Compound & Symmetry & System & Functional & Bader charge of O (mean over 2 atoms 3.2 Å from the defect's centre) [e] & Bader charge of O (one atom 3.4 Å from the defect's centre) [e] & Bader charge of O (one atom 3.5 Å from the defect's centre) [e] & Bader charge of Hf (one atom 3.6 Å from the defect's centre) [e] & Bader charge of O (one atom 3.8 Å from the defect's centre) [e] & Bader charge of O (one atom 4.0 Å from the defect's centre) [e] \\
\hline
monoclinic HfO$_2$ & P2$_1$/c, no. 14 & vacancy–tungsten complex (VHf–WHf), in the q = -2 charge state & r2SCAN meta-GGA & -1.31 & -1.32 & -1.27 & 2.59 & -1.32 & -1.29 \\